First-principles data

NaAg2CoF6 in Fm-3m | r²SCAN+U | magnetic moment per atom 0.0 μB/atom
cubic ruthenium ditelluride | r²SCAN | magnetic moment per atom 0.0 μB/atom
ZrBeC in P-6m2 | r²SCAN | magnetic moment per atom 0.0 μB/atom
Ag3GeS3Cl in Cmc2_1 | r²SCAN | magnetic moment per atom 0.0 μB/atom
cadmium phosphorus triselenide in P-31m | rev-vdW-DF2 | magnetic moment per atom 0.0 μB/atom
Ti6HgIn in Pm-3 | r²SCAN | magnetic moment per atom 0.0 μB/atom
LiNi2Sn3 in P-6m2 | PBEsol | magnetic moment per atom 0.0 μB/atom
TlInSe2 in C2/m | r²SCAN+rVV10 | magnetic moment per atom 0.0 μB/atom
CuBe2BS4 in I-42m | HSE06 | magnetic moment per atom 0.0 μB/atom
Ca2Cu2I in P-6m2 | r²SCAN+rVV10 | magnetic moment per atom 0.0 μB/atom
CsNbS3 in P6_3mc | r²SCAN+rVV10 | magnetic moment per atom 0.0 μB/atom
TcOs2 in P63/mmc | r²SCAN | magnetic moment per atom 0.0 μB/atom
thallium fluoride in P4_2/m | r²SCAN+rVV10 | magnetic moment per atom 0.0 μB/atom
Lu2TeO6 in P42/mnm | HSE06 | magnetic moment per atom 0.0 μB/atom
Na2NiP in Cmcm | r²SCAN (remark: the magnetic order is undecided) | magnetic moment per atom 0.2 μB/atom
CuSbCl4 in I41/a | r²SCAN+D4 | magnetic moment per atom 0.0 μB/atom
Ca4GeSeS4 in I4 | r²SCAN | magnetic moment per atom 0.0 μB/atom
CaAuSb in P63mc | r²SCAN+rVV10 | magnetic moment per atom 0.0 μB/atom
RaPaO2N in P4/mbm | r²SCAN | magnetic moment per atom 0.0 μB/atom
ZnIn2Se3S in Amm2 | optB86b-vdW | magnetic moment per atom 0.0 μB/atom
La2TiO3S2 in Cm | r²SCAN | magnetic moment per atom 0.0 μB/atom
Ba2RhGe in Amm2 | r²SCAN | magnetic moment per atom 0.0 μB/atom
Ba2LuBiO6 in Fm-3m | r²SCAN | magnetic moment per atom 0.0 μB/atom
calcium stannate in R3c | r²SCAN | magnetic moment per atom 0.0 μB/atom